First-principles data

compound & symmetry & system & functional & result \\
\hline
(010) ZnVSF5 surface & P-1 & top layer F (out of 3 F), then S & r²SCAN & work function 5.91 eV \\
alpha-MgPd3 & I4/mmm & (101) surface, ending in half a plane of Pd over Mg, Pd and Pd & r²SCAN & outer atoms move out from slab middle (Pd) -0.16 Å \\
CaBi2O4 & C2/c & interstitial Bi & DD-RSH-CAM & transition level above valence band (+3/+2) 2.84 eV; transition level below conduction band (+3/+2) 1.73 eV; transition level above valence band (-1/-3) 3.90 eV; transition level below conduction band (-1/-3) 0.67 eV \\
(120) Cu5O4(PO4)2 surface & P-1 & top layer a half-occupied layer of O, then O, a half-occupied layer of O and CuO2P & r²SCAN & theoretical gap at face 0.27 eV \\